Computed values

DFT (PBEsol) gives rhombohedral ordered In0.2Ga0.4Al0.4Sb (space group R3m) a lattice constant a of 4.395 Å, a lattice constant c of 53.76 Å, a density of 5.080 g/cm³, a mean distance to the nearest neighbour of 2.668 Å and a shortest distance between two atoms of 2.640 Å.